DFT results

Within r²SCAN+rVV10, an initially bare α-MoO$_3$(010) slab carrying 0.8 adsorbed HF per nm² (periodic surface cell, 1.29 nm² in area) (remark: from a provisional projection; the slab may be too thin) is found to have an arithmetic mean of the H-F ICOHP over added H atoms bonded to 1 F of -9.38 eV and an avg. H-F bond order from ICOBI, added H on 1 F of 0.68.